| Compound | Symmetry | Case | Theory | Result |
|---|---|---|---|---|
| Gd2CF | R-3m | - | r²SCAN | formation energy per atom -1.67 eV/atom |
| LaAlGe | I41md | (101) surface plane | GGA-PBE | surface energy 1.01 J m⁻² |